Simulation summary

TiNbAl$_{6}$ (C2/m), under 8 GPa pressure by vdW-DF -> cell volume per atom 15.4 Å3/atom